Crystal & Space group & Method & Remark & Energy of mixing from Ag2CdI4 and Cu2CdI4 in the I-42m structure [meV/atom] \\
\hline
CuAg$_{3}$Cd$_{2}$I$_{8}$ & C2, #5 & r2SCANh & doubtful: it includes the strain energy of another functional's geometry & 1.184 \\
CuAgCdI$_{4}$ & C2, #5 & PET-OMat-S (machine-learned potential) & - & -0.048 \\